Simulation summary

Within PBEsol, a neutral Te interstitial in La5Ge2Te (Fmmm) (32-atom cell, from the pure elements) is found to have a defect formation enthalpy ΔH_f of -0.7 eV.